Simulation summary

Calculations on a short-circuited capacitor of wurtzite Al0.67Sc0.33N (0001) between a W(110) bottom electrode and an Al(111) top electrode (8 cation planes thick, ordered alloy with zigzag chains of the rarer cation, bcc W and fcc Al strained to fit the film, abrupt single-domain model, polarized toward the top interface) with LDA on r²SCAN+rVV10 geometries (remark: not checked against measurements) yield an out-of-plane electric field E_film (negative if opposed to the polarization P) of 0.8 MV/cm.